Computed values

Within DFT-PBEsol, the (100) facet of orthorhombic NiHfGeSi (Pmn2₁) (7.8 Å film) is found to have an E_surf of 1.4 J/m².

Within DFT-PBEsol, the (101) surface of CoNiSi4 (P4/mmm) (9.2 Å film) is found to have an E_surf of 1.5 J/m².